Calculated properties

We ran transition-state theory with Eckart tunneling on PW6B95-D3(BJ)//ωB97X-D3(BJ) on the gas-phase abstraction Rh(MeCp)(chd) + OH → Rh(cyclo[CH2CHCHCHCHCH])(MeCp) + H2O (chd: 1,3-cyclohexadiene) (remark: not checked against measurements; in ωB97M-V at 300 °C it's limited by collisions, so only an upper bound; part of the path wasn't followed, so the barrier may be higher; overstated, as the saddle lies below the reactants) and found that its log10 k_HPL at 100 °C (k in cm³/molecule/s) is -9.3, its log10 k_HPL at 200 °C (k in cm³/molecule/s) is -9.2, its log10 k_HPL at 300 °C (k in cm³/molecule/s) is -9.2 and its log10 k_HPL at 400 °C (k in cm³/molecule/s) is -9.2.

When polar orthorhombic (Pca21) ZrO2 with Y on 12.5% of the cation sites and compensating vacancies on 3.12% of the O sites (clamped to the polar phase's (111) plane at +2% biaxial strain, in its own lowest orientation, one quasi-random Zr28Y4O62 cell) is calculated with HSE06 on r²SCAN+rVV10 geometries (remark: not checked against measurements; the polar phase is strongly distorted; a more distorted form of the stress-free polar phase is lower; the best-oriented polar phase is strongly distorted), the highest occupied state relative to that of the polar Pca2_1 film (anion alignment) is 0.00 eV and the conduction band minimum relative to that of the polar Pca21 film (aligned at the anions) is 0.00 eV.

When W on Zn's site in Zn4SeS3 [P-43m] (an ordered alloy) is calculated with hybrid DFT (HSE06) (remark: spin-orbit coupling matters here, and is left out; less sure for a partly filled d or f shell; a charge may not be stable; the host's gap may be too narrow), the (0/-1) thermodynamic transition level above the valence band edge is 2.96 eV and the (0/-1) thermodynamic transition level below the conduction band edge is 0.08 eV.

We ran r²SCAN+rVV10 on a surface Ni atom (bonded to 6 Al and 4 Ni, and to C of the adsorbate; level with the adsorbate-free surface's top heavy atom) beside adsorbed MgCp2 (with a ligand detached from its metal) on bare NiAl(110) (coverage 1.08 per nm²) (remark: partly dissociated, with a bond stretched by over 18%) and found that its shortest Ni-Al bond distance is 2.47 Å, its d_max(Ni–Al) is 2.53 Å, its shortest Ni–Ni bond length is 2.84 Å, its maximum Ni–Ni bond length is 2.95 Å and its Ni–C bond length to the adsorbate is 2.13 Å.

When the elementary step RuCl2(CO)3* → RuCl(CO)3* + Cl* on C2H5-covered Ru(0001) with 3.9 preadsorbed C2H5 per nm² (cell cross-section 1.02 nm^2) is calculated with harmonic transition-state theory on optB88-vdW//rev-vdW-DF2 (remark: the same calculation in rev-vdW-DF2 missed its lab check on clean surfaces' barriers; the saddle has no imaginary mode on a rigid slab; the layer rearranges into a higher form than its reference, and a lower one may exist; may be too fast, as any rise to the separated fragments isn't counted), the lg(k_fwd/s⁻¹) at 200 °C is 8.9, the lg(k_fwd/s⁻¹) at 300 °C is 9.5, the lg(k_fwd/s⁻¹) at 400 °C is 9.9 and the base-10 logarithm of the reaction probability per incident gas molecule at 300 °C, if not blocked by the layer is 0.0.

When a Ga atom (bonded to 4 O; 3.91 Å from the defect) at an O vacancy (charge +2; the missing O was bonded to 1 In and 2 Ga; nearest metals Ga at 2.5 Å, In at 2.7 Å, In at 3.4 Å, Ga at 3.6 Å and Ga at 3.7 Å) in amorphous In-Ga-O with In:Ga = 1:5 is calculated with DFT (r2SCAN) (remark: not checked against measurements; a learned potential made the glass; includes a lasting rearrangement of the glass; without the cell's charged background, about 0.2 eV higher per unit of positive charge; with the core hole its sign may differ), the Ga 1s binding energy shift in the initial-state approximation, relative to the Ga mean in the pristine film is -0.15 eV and the defect-induced initial-state shift in the Ga 1s binding energy of the same atom is -0.24 eV.

When the reaction Si-O + NH3 → Si-NH2 + H-O of one molecule with one Si-O bond in low-density a-SiO2 (attack on Si bonded to 4 O, cleaving one typical 1.63 Å bond to O that bridges 2 Si at 127°) is calculated with r²SCAN on r²SCAN+rVV10 geometries (remark: not checked against measurements; the glass is a bond-switching model; other bonds change too), the ΔE(free molecule + empty glass → pre-reaction complex) is -0.33 eV.

We ran HSE06 on r²SCAN geometries on an O atom (bonded to 3 In; 2.90 Å from the defect) at interstitial H (charge -1; as H on metal; nearest metals In at 1.9 Å, In at 2.0 Å, In at 2.8 Å, In at 3.0 Å and In at 3.3 Å) in In2O3 in the amorphous phase (remark: such values missed their lab check; a learned potential made the glass; usually not the lowest form at this charge) and found that its ¹⁷O quadrupole coupling constant (C_Q) is 5.74 MHz.

We ran BEEF-vdW on rev-vdW-DF2 geometries on an ordered monolayer of the thiol C12H23F3S (R-SH → RS* + H*, R = 12,12,12-trifluorododecyl, H* on a surface anion) on bare SnO2(110) in the rutile structure (surface density 3.11 molecules per nm², 2 in each cell) (remark: this kind of calculation missed its lab check; sensitive to the slab's thickness; such changes were mostly too negative) and found that its ΔWF upon coating (vacuum-level offset, band bending not included) is -0.26 eV.

When the gas-phase ligand metathesis Ti(CH3CH(CH3)O)4 + SiH2Cl2 ⟶ Ti(CH3CH(CH3)O)3Cl + SiH2ClOCH(CH3)2 is calculated with ωB97X-D3(BJ), the entropy of reaction at 298 K and 1 bar is 13.2 J/(mol K) and the zero-point energy correction to the reaction enthalpy is 2.4 kJ mol⁻¹.

When transfer of C2H4 from adsorbed Ir(C2H4) to the Ir(100) surface, leaving an Ir adatom is calculated with r²SCAN+rVV10//rev-vdW-DF2 (remark: this method puts whole depositions too far uphill), the reaction energy with each species adsorbed separately is 0.28 eV.

When the band of the rock of CH3 bonded to N (mixed with the antisymmetric N-C stretch of CH3 bonded to N; the 4th highest in wavenumber of 4 such; one mode per cell) at the reacting site after the step SiMe3(NMe2) → SiMe3* + NMe2* on Mo(110), with half a layer of O in threefold hollows (2×1) (1.1 nm² cell) is calculated with r²SCAN+rVV10 (remark: such values missed their lab check in r2SCAN+rVV10; the product may have lower forms), the harmonic frequency is 1030 cm^-1.

We ran B3LYP-D4/C-PCM on the transition state in the aqueous cleavage of the Zn-Se bond of Zn(OH)(H2O)2-SeH (a cluster model of ZnSe) by water (3 further explicit waters, in pure water, hydrolysis; at this point: Zn-Se breaks) and found that its r(Zn–Se_leaving) is 3.366 Å and its magnitude of the imaginary frequency ν‡ is 56 cm^-1.

We ran r²SCAN with a full core hole on an O atom (neighbours Ga at 1.84 Å (which has 4 O), Ga at 1.86 Å (4 O), Ga at 1.98 Å (3 O); 2.16 Å from the defect) at an O vacancy (charge 0; the missing O was bonded to 3 Ga; nearest metals Ga at 1.4 Å, Ga at 1.6 Å, Ga at 2.3 Å, Ga at 3.1 Å and Ga at 3.6 Å) in Ga2O3 in the amorphous phase (broadening = 1 eV, energy calibrated to expt. ZnO peak) (remark: such values missed their lab check; a learned potential made the glass) and found that its oxygen K-edge photoabsorption onset (defined by σ reaching 0.25 Mb) is 532.61 eV, its intensity-weighted mean energy of the O K-edge absorption (528–548 eV) is 538.79 eV, its X-ray absorption peak energy Ep (O K edge, 1st of 3 peaks) is 534.5 eV, its O K-edge XAS peak position (peak 2 of 3) is 538.1 eV and its O K-edge photoabsorption peak location (no. 3 of 3) is 542.7 eV.

When Cl-doped 2H-WSe2 (P63/mmc) with 1.56% of Se sites substituted (5.0×10²⁰ cm⁻³) (layered bulk, periodic dopants (q = 0), undoped r2SCAN+rVV10 cell, w/o SOC) is calculated with TASK on r²SCAN+rVV10 geometries (remark: not checked against measurements; its carriers are neither clearly free nor bound), the magnetic moment per dopant atom is 0.70 μB, the μ(Cl) is 0.02 μB and the contribution of Cl's neighbours to the magnetic moment is 0.51 μB.

When a silicon dangling bond with one oxygen and two silicon neighbors close to the interface of a HfO2/SiO2 bilayer on Si(001) (model 2) (0.5 Å into the Si from interface 1, the upper (001) face of Si against SiO2, total charge 0, reaction: Si• + NH3 → Si-NH2 + H) is calculated with RPBE + transition-state theory with a kT/h prefactor (remark: one path at one site in one model; the bonds that change differ from those named; the released atom ends up bonded, not free; not checked against measurements), the log10 of the ZPE-corrected reverse rate constant in s⁻¹ at 125 °C is -0.8 and the log10 of the ZPE-corrected reverse rate constant in s⁻¹ at 400 °C is 5.0.

When ferroelectric t-PbZr0.5Ti0.5O3(001) (P4mm) between (001)-oriented platinum plates with no voltage across them (16 cation planes thick, ending in (Zr,Ti)O2 below and PbO above, ordered alloy, fcc Pt strained to fit the film, abrupt single-domain model, polarized away from the top interface, planes counted from the interface that the polarization points away from) is calculated with r²SCAN+rVV10 (remark: not checked against measurements), the out-of-plane component of the cation–anion relative polar displacement for cation layer 13 is 0.42 Å, the out-of-plane component of the cation–anion relative polar displacement for cation layer 14 is 0.33 Å, the out-of-plane component of the cation–anion relative polar displacement for cation layer 15 is 0.36 Å and the out-of-plane component of the cation–anion relative polar displacement for cation layer 16 is 0.42 Å.

When the reaction Ga(OCH3)2* + F* + Si(CH3)3(OCH3)(g) → Ga(OCH3)3* + SiF(CH3)3(g) at the added Ga atom (originally bonded to 6 F) on GaF3(01-12) with one added GaF3 unit (2.01 nm² cell) is calculated with HSE06-D3(BJ)//r²SCAN+rVV10 (remark: not checked against measurements), the ΔE of ligand uptake is -0.64 eV.

When the reaction Sb(CH3)3(g) → Sb(CH3)2* + CH3* (dissociative adsorption) at two atoms of one trimer (bare As and bare As) on bare GaAs(111)B-(2×2) (periodic surface cell, 1.66 nm²) is calculated with RPBE//r²SCAN+rVV10 (remark: r2SCAN+rVV10 missed its lab check on barriers; a lower path may exist; other bonds change too), the barrier for the reverse reaction is 1.17 eV.

We ran binary-encounter-Bethe (BEB) theory on G0W0 levels//ωB97X-D3(BJ) on gaseous Te(NH2) (name: amidotellurium) (remark: this method missed its lab check) and found that its maximum total EI cross section is 8.70 Å².

We ran ωB97M-V/C-PCM//B3LYP-D4 on Si-O bond breaking by HF2⁻(aq) in SiO2 modeled as a SiF3-OSiH3 cluster (no further explicit solvent waters, etchant at 1 M, associative pathway) (remark: this method missed its lab check; with so few waters the barrier may be far off) and found that its maximum Gibbs energy rise from the reactants or any minimum to a later transition state at 25 °C is 62.4 kJ mol⁻¹ and its lg(k/s⁻¹) per bond from Eyring theory at 25 °C and c(etchant) = 1 mol/L is 1.9.

We ran r²SCAN+rVV10 on the nonpolar orthorhombic Pbcn polymorph of Hf0.5Zr0.5O2 at cation fractions of 3.12% Mg and 3.12% W (0 GPa, Hf15Zr15MgWO64 quasirandom supercell, single configuration) (remark: not checked against measurements) and found that its shortest pseudocubic lattice parameter is 4.939 Å, its middle pseudocubic lattice parameter is 5.195 Å and its largest of the three pseudocubic cell lengths is 5.681 Å.

When an O atom (bonded to 4 In at 2.12 to 2.62 Å) in amorphous In-Zn oxide (In:Zn = 5:1) (defect-free, quenched sample 3) is calculated with LAK on r²SCAN geometries (remark: such values missed their lab check; a learned potential made the glass), the ¹⁷O quadrupole coupling constant (C_Q) is 3.46 MHz.

When a near-interface H interstitial at Al2SiO5 on GaN(0001) (amorphous Al2SiO5 side of interface 1, 1.8 Å in, GaN Ga face (0001), bonds to 1 O when q = +1, to 1 Si when q = -1) is calculated with hybrid DFT (HSE06) (remark: one site in one model; the H stays a proton, with its electrons on the stack's own atoms), the total spin magnetic moment (q = 0) is 1 μB, the H–O bond length, the shortest bond of the H atom, in charge state 0 is 0.970 Å, the IAO atomic charge of H for the defect in charge state 0 is 0.39 e and the Hirshfeld spin moment of the Ga atom carrying the most spin, charge state 0 is 0.39 μB.

When the first transition state in the aqueous cleavage of the Si-H bond of SiH2(CH3)-H (a cluster model of hydrogen-rich SiC or SiCO) by F⁻ (3 further explicit waters, etchant at 1 mol/L, associative path; at this point: Si-F forms) is calculated with B3LYP-D4/C-PCM, the r(Si–H_leaving) is 1.491 Å, the magnitude of the imaginary frequency ν‡ is 106 cm^-1, the interatomic distance r(Si-F) for the developing bond is 2.191 Å and the angle θ between the incipient bond and the bond to the leaving group (LG) is 79 degrees.

We ran hybrid DFT (HSE06) on the Cl-P pair (Cl_{C}–P_{Si}) in 4H-SiC (most favourable atomic arrangement for each defect charge) (remark: not checked against measurements) and found that its CTL (+1/0) referenced to the valence band edge, cell volume changed hydrostatically by -1.5% is 2.499 eV, its CTL (+1/0) referenced to the valence band edge, cell volume changed hydrostatically by +1.5% is 2.459 eV, its thermodynamic transition level ε(+1/0) relative to the valence band maximum under -2% biaxial strain in the (001) plane is 2.455 eV, its ε(+1/0) − E_VBM for the lowest-energy orientation under [100] uniaxial stress at -1% strain is 2.407 eV and its ε(+1/0) − E_VBM for the lowest-energy orientation under [100] uniaxial stress at +1% strain is 2.418 eV.

We ran r²SCAN ΔSCF on F on O's site next to La on Zr's site in ZrSiO4 [I41/amd] (charge 0, atom: O with 1 Si at 1.60 Å, 1 Zr at 2.17 Å and 1 La at 2.31 Å, 2.3 Å from the defect) (remark: such values missed their lab check) and found that its ΔEB(O 1s) relative to the perfect crystal is -0.38 eV, its initial-state contribution to the O 1s core-level shift relative to the perfect crystal is -0.47 eV and its final-state contribution to the O 1s core-level shift relative to the perfect crystal is 0.09 eV.

We ran BEEF-vdW on rescaled rev-vdW-DF2 geometries on Sb_Ti in Ti5Si3(0001) (Si/Ti-terminated, site depth 0.2 Å) (remark: the same calculation in rev-vdW-DF2 missed its lab check on pure metals; not fully relaxed) and found that its reaction energy of Sb-for-Ti substitution by SbH3 gas, with 3/2 H2(g) and solid Ti as by-products is -1.14 eV and its energy of segregation from the corresponding site 5.1 Å deep to this site (negative if favorable) is -2.43 eV.

When the gas-phase protolysis ScCp2Cl + HI → ScCpClI + CpH is calculated with ωB97M-V//ωB97X-D3(BJ) (remark: this method missed its lab check on activation energies), the singlet TS enthalpy relative to isolated reactants (T = 298 K) is 16.7 kJ mol⁻¹.

When Cl migration by the interstitial mechanism in NbN [P-6m2] (at rest Cl takes a site of N and pushes that atom out, at the highest saddle for diffusion in three dimensions, Cl next to 1 N and 1 Nb, host N displaced off the lattice sites) is calculated with DFT (r2SCAN), the QTAIM atomic charge q(Cl) is -0.50 e and the Bader atomic volume of chlorine is 11.2 Å³.

When one argon atom introduced into the amorphous TiSi structure (mean over cells, most stable site half filled in equilibrium with ideal Ar gas) is calculated with RPBE on rescaled r²SCAN geometries (remark: not checked against measurements; a site's energy may be too low, if the glass itself settled; a most stable site has a host atom moved to another place, and a lower one may have been missed; a learned potential made the glass), the decimal logarithm of the gas-phase pressure in bar at 25 °C is 81.4, the decimal logarithm of the gas-phase pressure in bar at 100 °C is 66.4 and the decimal logarithm of the gas-phase pressure in bar at 400 °C is 39.7.

We ran r²SCAN-D4//ωB97X-D3(BJ) on the gas-phase reaction RuCp2 + Si(NH2)(OSiH3)3 → Ru(NH2)Cp + Si(OSiH3)3(cyclo[CHCHCHCHCH]) (second reactant: a molecular model of an amino group on oxide; surface modeled: silicon oxynitride) (remark: not checked against measurements) and found that its ΔrH(298 K) is 326.2 kJ mol⁻¹.